Simulation summary

| Crystal | Case | Method | Remark | Result |
|---|---|---|---|---|
| fully H-covered Si(110) (one terminal H per top Si) | surface Si atom (bonded to 3 Si, and to Si of the adsorbate; level with the adsorbate-free surface's top heavy atom) beside the adsorbed product of the step Si-H* + SiH3(NiPr2) → Si-SiH3* + HNiPr2, coverage 0.80 per nm² | r2SCAN on r2SCAN+rVV10 geometries | the product may have lower forms | Bader charge of Si (ground state) -0.13 e; Bader charge of Si (with the core hole, counting its charge) -1.58 e |
| beta-Si3N4 (10-10) (clean surface) | surface Si atom (bonded to 3 N; 0.1 Å below the adsorbate-free surface's top heavy atom; one of 2 alike) beside intact adsorbed CO, coverage 0.76 per nm² | r2SCAN on r2SCAN+rVV10 geometries | a bond of the surface opens; less sure, as electrons probably drifted into a level that the hole pulls down | Bader charge of Si (with the core hole, counting its charge) 2.72 e |
| clean Si0.5Ge0.5(100)-p(2×2) with buckled dimers | surface Si atom (bonded to Si and 2 Ge, and to I of the adsorbate; 0.7 Å below the adsorbate-free surface's top heavy atom) beside intact adsorbed SiH2I2, coverage 0.82 per nm² | r2SCAN on r2SCAN+rVV10 geometries | one random arrangement of the alloy; at best metastable, as a reacted form is lower | Bader charge of Si (ground state) 0.08 e; Bader charge of Si (with the core hole, counting its charge) -0.62 e |
| 4H-carborundum | F incorporated on the C sublattice complexed with Ti incorporated on the Si sublattice, 4H polytype, charge -1, on the C site with 4 Si at 1.89 Å and the Si site with 4 C at 1.89 to 1.90 Å | r2SCAN | - | Bader charge of Si (one atom 2.3 Å from the defect's centre) 1.78 e; Bader charge of Si (one atom 2.4 Å from the defect's centre) 1.73 e; Bader charge of C (one atom 2.4 Å from the defect's centre) -2.57 e; Bader charge of C (one atom 2.5 Å from the defect's centre) -2.58 e; Bader charge of Si (one atom 2.5 Å from the defect's centre) 2.86 e; Bader charge of C (one atom 2.9 Å from the defect's centre) -2.54 e |